{"formula": "adsorbate-free Cu(111)", "case": "N atom (in C6H15InN; bonded to 3 C, and to Cu of the surface) of reacted (3-dimethylaminopropyl)dimethylindium (split into C6H15InN (on Cu) and CH3 (on Cu)), adsorbed at a surface density of 1.14 × 10¹⁴ per cm²", "xc": "RPBE ΔSCF on r2SCAN+rVV10 geometries", "remark": "its lab check passed, but had no case like this; other products may be lower", "core-level N 1s binding energy (from the Fermi level, calibrated to one measured line) [eV]": 399.84}
{"formula": "α-cristobalite SiO2(101) with 2.4 OSiMe3 and 2.4 OH per nm²", "case": "N atom (in C2H6N; bonded to 2 C, and to C of the surface) of reacted Sn(NMe2)4 (split into C4H12N2Sn (with no bond to the surface), C2H6N (on Si) and C3H9N (with CH3 from the slab, with no bond to the surface)), coverage 0.61 per nm²", "xc": "HSE06 ΔSCF on r2SCAN+rVV10 geometries", "remark": "its lab check passed, but had no case like this; one of several forms of this termination; other products may be lower", "core-level N 1s binding energy (from the vacuum level of the adsorbate-free surface, calibrated to one measured line) [eV]": 404.53}
{"formula": "SiO₂/GaN(11̄00)", "case": "mean line of the regular N atoms inside the GaN in a stack", "xc": "r2SCAN ΔSCF on HSE06 geometries", "remark": "one small model of the interface", "core-level N 1s binding energy (from the valence band maximum of GaN, calibrated to one measured line) [eV]": 395.77}
{"formula": "TiN(001)/HfO₂(010)/TiN(001) heterostructure with HfO₂ in the monoclinic phase", "case": "N atom (bonded to 5 Ti at 2.09 to 2.15 Å and 1 La at 2.84 Å; bonded to the added La; in the electrode's outer plane) at La on Hf's site (2.8 Å into the monoclinic HfO2(010) from the electrode's outer plane) in a stack", "xc": "LAK ΔSCF on r2SCAN geometries", "remark": "atoms' shifts narrowly missed their lab check; one small model of the interface; the stack has a lower, rebuilt form", "core-level N 1s binding energy (from the Fermi level, calibrated to one measured line) [eV]": 396.70, "core-level N 1s binding-energy shift (relative to the mean line inside the electrode without the defect) [eV]": -0.27}
{"formula": "GaN(0001), with H on three in four of the top Ga atoms", "case": "surface N atom (bonded to 4 Ga; 0.8 Å below the surface's top heavy atom; N-Ga 1.88 to 1.99 Å; one of 9 alike)", "xc": "r2SCAN ΔSCF on r2SCAN+rVV10 geometries", "remark": "its lab check passed, but had no case like this; the slab has an unscreened polarization field", "core-level N 1s binding energy (from the vacuum level, calibrated to one measured line) [eV]": 402.82, "final-state (screening) part of the N 1s shift (relative to the substrate's own line) [eV]": 0.04}
{"formula": "pristine β-Si₃N₄(101̄0)", "case": "surface N atom (bonded to 3 Si; 2.0 Å below the adsorbate-free surface's top heavy atom; N-Si 1.73 to 1.77 Å) beside reacted HfCl4 (split into Cl2Hf (on N and Si) and 2 × Cl (on Si)), adsorbed at a surface density of 0.76 × 10¹⁴ per cm²", "xc": "PBEsol ΔSCF on r2SCAN+rVV10 geometries", "remark": "its lab check passed, but had no case like this; other products may be lower", "core-level N 1s binding energy (from the vacuum level of the adsorbate-free surface, calibrated to one measured line) [eV]": 403.69, "core-level N 1s binding-energy shift (relative to the substrate's own line) [eV]": 0.03}
{"formula": "adsorbate-free Ru(0001)", "case": "N atom (bonded to N and O, and to Ru of the surface) of intact adsorbed N2O, adsorbed at a surface density of 0.99 × 10¹⁴ per cm²", "xc": "PBEsol ΔSCF on r2SCAN+rVV10 geometries", "remark": "at best metastable, as a reacted form is lower", "core-level N 1s binding energy (from the Fermi level, calibrated to one measured line) [eV]": 399.29}
{"formula": "gaseous 1,2,4-triazole", "case": "N atom (bonded to C and N), free gas-phase molecule", "xc": "RPBE ΔSCF on r2SCAN+rVV10 geometries", "core-level N 1s binding energy (from the vacuum level, calibrated to one measured line) [eV]": 405.70, "core-level N 1s binding-energy shift (relative to N bonded to 3 H in gaseous NH3) [eV]": 0.18}
{"formula": "pristine surface of amorphous InGaZnO₄", "case": "N atom (in C10H30N5Ta; bonded to 2 C and Ta, and to Ga of the surface; one of 2 alike) of reacted Ta(NMe2)5 (split into C8H24N4Ta (on Ga and O) and C2H6N (on Ga)), adsorbed at a surface density of 0.86 × 10¹⁴ per cm²", "xc": "r2SCAN ΔSCF on r2SCAN+rVV10 geometries", "remark": "its lab check passed, but had no case like this; one small patch, and a learned potential made the glass; other products may be lower", "core-level N 1s binding energy (from the vacuum level of the adsorbate-free surface, calibrated to one measured line) [eV]": 404.23}
{"formula": "p(2×2) asymmetric-dimer reconstruction of clean Si(100)", "case": "N atom (bonded to 2 C, and to Si of the surface) of intact adsorbed pyridine, adsorbed at a surface density of 0.85 × 10¹⁴ per cm²", "xc": "r2SCAN ΔSCF on r2SCAN+rVV10 geometries", "remark": "less sure, as electrons probably drifted into a level that the hole pulls down", "core-level N 1s binding energy (from the vacuum level of the adsorbate-free surface, calibrated to one measured line) [eV]": 405.40}
{"formula": "bare, unpassivated (100) MgO", "case": "N atom (bonded to 2 C and Si, and to Mg of the surface) of intact adsorbed SiMe3(NMe2), adsorbed at a surface density of 0.71 × 10¹⁴ per cm²", "xc": "HSE06 ΔSCF on r2SCAN+rVV10 geometries", "remark": "its lab check passed, but had no case like this", "core-level N 1s binding energy (from the vacuum level of the adsorbate-free surface, calibrated to one measured line) [eV]": 403.76}
{"formula": "bare, unpassivated (110) RuAl", "case": "N atom (bonded to H and 2 C, and to Ru of the surface) of intact adsorbed HNEt2, adsorbed at a surface density of 1.00 × 10¹⁴ per cm²", "xc": "r2SCAN ΔSCF on r2SCAN+rVV10 geometries", "remark": "its lab check passed, but had no case like this", "core-level N 1s binding energy (from the Fermi level, calibrated to one measured line) [eV]": 400.05}